First-principles data

α-cristobalite SiO2(101) with 4.9 single silanols per nm², O atom (in HIOSb; bonded to H and Sb; accepting an H bond from O, donating an H bond to O) of the adsorbed product of the step O-SbI2* + H2O → O-SbI(OH)* + HI (earlier: SbI3 binds at O-H and loses I as HI), coverage 0.61 per nm² by r²SCAN on r²SCAN+rVV10 geometries (remark: the product may have lower forms) → ground-state Bader charge of O -1.30 e
HNMe2 adsorbed on GaN(0001), with three F for every four top Ga atoms, not dissociated, surface concentration 0.95E14 cm-2 by r²SCAN+rVV10 (remark: the slab has an unscreened polarization field; a bond of the surface opens) → q_ads (Bader, net) 0.25 e, adsorption-induced vacuum level shift -0.65 eV
elementary step Rh(1,3-cyclohexadiene)* + O* → Rh(cyclo[CH2CHCHCHCHCH])* + OH* over Rh(100), chd: 1,3-cyclohexadiene by rev-vdW-DF2 (remark: this method missed its lab check; a lower path, on which other bonds change too, may exist) → E_a relative to separately adsorbed reactants 0.98 eV
4H-SiC, Re substituting for C, 4H, C(k) site, q = +1, 2 unpaired electrons, off-center Re by r²SCAN → Re self-force constant along the softest principal axis 14.6 eV/Å², Re self-force constant in the principal direction of intermediate stiffness 35.3 eV/Å², on-site IFC of Re (stiffest axis) 35.5 eV/Å²
ScAl in Pm-3m, cubic, Fe diffusing by the vacancy mechanism, Al-site species + V_Al pair, chemical-potential range cut off by elemental precipitation or spontaneous vacancies, stability against other compounds not imposed by RPBE on r²SCAN geometries (remark: the same calculation in r2SCAN missed its lab check; the whole cell distorts, so it may depend on the cell's size; an upper bound; diffusion in real samples may be far faster) → activation energy for diffusion including vacancy formation in the scandium-rich limit 2.82 eV, activation energy for diffusion including vacancy formation in the aluminum-rich limit 3.69 eV
Ge(111), with one H on each top Ge atom, etch step I(g) → I (on its neighbour Ge), with the surface's Ge-Ge parted (the first reaction of I• near the Ge-Ge back bond of (*Ge)GeI3; once the site has reacted with 2 HI), 1.25 nm² cell by RPBE//r²SCAN+rVV10 (remark: not checked against measurements; without the halogen atom's spin-orbit coupling) → E_ads before reaction (negative = bound) -0.23 eV
alpha-Al2O3 in R-3c, rhombohedral, vacant Al site adjacent to Zn substituting for Al, charge -1, spin 3/2, about C1 symmetry, nucleus: Zn with 6 O at 1.93 to 2.18 Å, part of the defect, 4.69 Å from the atom with the most spin by HSE06 (remark: the ground state is unsure) → C_Q(⁶⁷Zn) 18.3 MHz, quadrupolar asymmetry parameter η_Q 0.16, spin-up minus spin-down electron count in the atom's Voronoi cell 0.035 electrons, PAW-sphere s spin population of the atom -0.007 electrons, l = 1 component of the spin population in the atom's PAW sphere -0.006 electrons, d contribution to the site's PAW-sphere spin magnetisation 0.046 electrons
B_Zr in a-Ru50Zr50, mean value over the sites sampled by RPBE on r²SCAN geometries (remark: not checked against measurements; a learned potential made the glass; only 1 site gave a value; sites were chosen for an easy hop of the host's atom) → vacancy-mediated migration barrier into an adjacent Zr vacancy 0.45 eV
HfZrO4 in Pc, Ta on Hf's site next to interstitial O, an ordered alloy, in its lowest form at each charge by r²SCAN (remark: not checked against measurements) → min eig(P_ij), elastic dipole tensor, q = -1, E_F − E_VBM = 0 (positive for expansion) -4.4 eV, intermediate principal value of the elastic dipole tensor (positive = expansive) for charge state -1, Fermi level at the VBM -0.8 eV, highest principal component of the elastic dipole tensor, P_max (charge state -1, Fermi level at the valence band maximum, positive for expansion of the host) 13.8 eV
CH3OH* → CH3O* + H* on Ir(111) at a MeCp precoverage of 1.9 nm⁻², 1.61 nm² surface supercell by RPBE//rev-vdW-DF2 → intrinsic activation energy of the surface step, from the adsorbed reactant 1.00 eV, reverse activation barrier from the separately adsorbed products 0.38 eV
bond-breaking step N2H4* → NH2NH* + H* on oxygen-precovered ruthenium (10-15), 8.9 O nm⁻², 1.35 nm² surface supercell by harmonic transition-state theory on r²SCAN+rVV10//rev-vdW-DF2 (remark: the same calculation in rev-vdW-DF2 missed its lab check on clean surfaces' barriers; the layer rearranges into a higher form than its reference, and a lower one may exist; the search may have missed a lower arrangement of the layer; any barrier to entering the layer is left out) → base-10 logarithm of the reaction probability per incident gas molecule at 300 °C, if not blocked by the layer 0.0
cubic Y2O3 in Ia-3, N on O's site next to N on O's site, charge -1, spin 1/2, about C2 symmetry, nucleus: Y with 5 O at 2.25 to 2.35 Å and 1 N at 2.35 Å, 2.35 Å from the atom with the most spin, mean of 2 alike by r²SCAN on HSE06 geometries (remark: this charge is never the stable one) → spin-up minus spin-down electron count in the atom's Voronoi cell 0.026 electrons
reaction Cu(hfac)(vtms)* + H* → Cu(vtms)* + Hhfac* on Al/Cu-terminated θ-CuAl2(101), Hhfac: hexafluoroacetylacetone (enol), hfac: hexafluoroacetylacetonate, vtms: vinyltrimethylsilane, SiC5H12 by harmonic transition-state theory on rev-vdW-DF2 (remark: this method missed its lab check on barriers; only an estimate, as no saddle converged) → common logarithm of the rate constant of the forward reaction in s⁻¹ per site, at 200 °C and unit coverages 5.9, common logarithm of the rate constant of the forward reaction in s⁻¹ per site, at 300 °C and unit coverages 7.2, common logarithm of the rate constant of the forward reaction in s⁻¹ per site, at 400 °C and unit coverages 8.1, log10 k_b (s⁻¹ per site, unit coverages) at 300 °C 5.7
SiO2 on (11-20)-oriented SiC (4H polytype), C atom (bonded to 1 H at 1.09 Å and 3 Si at 1.86 Å; bonded to the added H; 2.2 Å into the 4H-SiC from the interface) at a Si vacancy with added 2 H (charge -2; 2.2 Å into the 4H-SiC from the interface) in a stack by HSE06 ΔSCF (remark: atoms' shifts narrowly missed their lab check; one small model of the interface) → C 1s core-level shift relative to the same atom in the defect-free structure -1.20 eV
Ga vacancy near the interface of Si3N4 on the polar faces of Al0.25Ga0.75N, 3.9 Å into Al0.25Ga0.75N from interface 2, N-face Al0.25Ga0.75N (000-1) / Si3N4, 4-fold N coordination by HISS (remark: one site in one model; the defect moves or rebonds away from this site; the same calculation in HSE06 missed its lab check) → effective correlation energy U_eff at charge state +3 0.86 eV, effective correlation energy U_eff at charge state +2 -0.83 eV, effective correlation energy U_eff at charge state +1 0.82 eV
lone Ti adatom on 1.5% biaxially compressed Ni(111) by RPBE (remark: not checked against measurements) → lowest hopping diffusion barrier 0.107 eV